First-principles data

[rev-vdW-DF2] HSnPO₃ (space group Cc), 2D form, thickness 1 layer: cleavage energy E_cl = 0.29 J/m²
[PBE+D3(BJ)] BiSbTe₃ (space group P2₁/m), 2D form, 2-layer stack: cleavage energy E_cl = 0.45 J/m²
[PBE+D3(BJ)] Bi4S3Se3 (space group C2/m), sheet, 2 layers: cleavage energy E_cl = 0.37 J/m²
[PBE+D3(BJ)] PtCdSb3 (space group I4mm), sheet, 1 layer: cleavage energy E_cl = 0.84 J/m²